DFT results

We ran r2SCAN+rVV10 on the (100) face of Cs₂AuMnBr₆ (I4/mmm) (7.7-Å-thick slab) (remark: doubtful: it includes the strain energy of another functional's geometry) and found that its surface energy is 0.20 J m⁻².

When the (010) face of HfZr₂TiN₄ (C2/m) (6.3-Å-thick slab) is calculated with DFT-r2SCAN, the surface energy is 2.86 J m⁻².

We ran SG4 on the (10-10) surface of Pd6AlSn2 (P-62m) (18.2 Å film) (remark: doubtful: it includes the strain energy of another functional's geometry) and found that its surface energy is 1.45 J m⁻².

When the (100) face of AgZnVO₄ (I4̄) (12.6-Å-thick slab) is calculated with DFT-HSE06, the surface energy is 0.44 J m⁻².

We ran EAM (force field) on the (100) face of Ti₃TaW₄ (Cmm2) (4.7-Å-thick slab) and found that its surface energy is 2.32 J m⁻².

We ran DFT-HSE06 on the (101) surface of Mg5Pd4Ni (P4/mmm) (11.8 Å film) (remark: doubtful: it includes the strain energy of another functional's geometry) and found that its surface energy is 1.47 J m⁻².

When the (0001) face of La₂Pd₆P (R3̄m) (11.3-Å-thick slab) is calculated with optB88-vdW (remark: doubtful: it includes the strain energy of another functional's geometry), the surface energy is 1.20 J m⁻².

We ran PET-OMat-S (machine-learned potential) on the (100) face of LaIr₂GaGe (P4/nmm) (8.4-Å-thick slab) and found that its surface energy is 1.25 J m⁻².

When the (100) face of Ir₃Co (Imm2) (5.4-Å-thick slab) is calculated with DFT-PBEsol, the surface energy is 3.38 J m⁻².

When the (100) face of YTaAl (P4/nmm) (8.1-Å-thick slab) is calculated with vdW-DF (remark: doubtful: it includes the strain energy of another functional's geometry), the surface energy is 1.59 J m⁻².

When the (101) face of YSc₄Ir₅ (P4/mmm) (9.5-Å-thick slab) is calculated with r2SCAN+rVV10, the surface energy is 2.64 J m⁻².

We ran EAM (force field) on the (110) surface of Fe5Pt4Ni (Pmmm) (6.5 Å film) and found that its surface energy is 2.32 J m⁻².